Computed values

formula  system  method  remark  quadrupole coupling C_Q of ⁶⁷Zn [MHz]
amorphous InGaZnO4 of low density (5.53 g/cm³)  Zn atom (bonded to 4 O at 1.91 to 2.03 Å), defect-free, quenched sample 3  r²SCAN with semicore states  such values missed their lab check; a learned potential made the glass  -24.1